First-principles data

Formula; Symmetry; System; Theory; Remark; Result; experimental value
orthorhombic La₂AlSi (lanthanum aluminum silicide); Amm2; (010) surface plane, 9.0 Å thin film; PBEsol+SOC; -; theoretical electronic band gap 0.0 eV; -
monoclinic CaAs₂ (calcium arsenide); P2₁/m; (010) surface plane, 9.4 Å thin film; DFT (PBEsol); -; surface formation energy 0.8 J m⁻²; -
monoclinic Cd₄Se₃Te; Pm; point defect Cl(Se) (site 3 of 3), 1 out of 12; DFT-LDA; -; theoretical gap between the highest occupied and lowest unoccupied levels 0.000 eV; -
trigonal BaRhBiO₆ (barium rhodium bismuth oxide); P312; neutral point defect Va(O), 27-atom supercell, referenced to the pure elements; r2SCAN meta-GGA; -; defect formation energy 1.4 eV; -
rhombohedral Fe₃Co₂Ni₂ intermetallic; R3m; -; DFT-LDA; -; "density of electronic states g(E) within roughly 0.2 eV on either side of the Fermi level 1.275 states/eV per atom; spin polarisation in the vicinity of the Fermi level -55.93 %; maximum local spin moment 2.411 μB"; -
hexagonal MnAl₅ intermetallic; P-62m; neutral point defect Oᵢ, 36-atom cell, Mn-rich growth conditions; r2SCAN meta-GGA; doubtful: the cells may be in different spin or electronic states, so their differences needn't come from the stated change; defect formation energy -3.3 eV; -
4H-BaCrO₃; -; neutral point defect Va(O) (site 2 of 2), 40-atom simulation cell; DFT (PBEsol); not the ground state; "density of electronic states g(E) within roughly 0.4 eV on either side of the Fermi level 0.441 states/eV per atom; spin polarisation in the vicinity of the Fermi level 90.66 %; net magnetic moment of the simulation cell (spin only) 17.96 μB; maximum local spin moment 1.927 μB"; -
trigonal TaW₂CN₂; P3m1; neutral point defect Va(W) (next to 6 N), 24-atom supercell, referenced to the pure elements; DFT (PBEsol); -; defect formation energy 0.5 eV; -
La2Ir3PdAl4; P-4m2; neutral Pd-on-La antisite, 40-atom cell, from the pure elements; OFR2; doubtful: it includes the strain energy of another functional's geometry; defect formation energy 2.8 eV; -
D019 WIr3; P63/mmc; Cu substituting for W, 1 in 6; DFT (PBEsol); -; density of electronic states g(E) within roughly 0.4 eV on either side of the Fermi level 0.579 states/eV per atom; -
monoclinic Al₂O₃ (aluminium oxide); P2₁/c; (010) surface plane, 6.0 Å thin film; HSE06 hybrid DFT; -; theoretical minimum direct energy gap 5.540 eV; bulk Al2O3 (α (corundum), R-3c): band gap = 9.0 eV (approximate value)
monoclinic MgZn₂Se₂Te(010) slab; Cm; 4.2 Å thin film; GLLB-SC; -; theoretical minimum direct energy gap 4.613 eV; -